Computed values

1. CoNi in R-3m: DFT (LDA) (remark: doubtful: it includes the strain energy of another functional's geometry) formation energy 0.0 eV atom⁻¹
2. As$_{4}$Ta$_{5}$ in I4/m: PET-OMat-S (machine-learned potential) formation energy -0.5 eV atom⁻¹
3. D022 titanium trialuminide: DFT-PBEsol formation energy -0.4 eV atom⁻¹; vs experiment: formation enthalpy = -142.26 kJ/mol, or -0.36861 eV/atom (298 K)
4. SSeZr in P6$_{3}$mc, sheet, layer number N = 1: PBE+D3(BJ) formation energy -1.3 eV atom⁻¹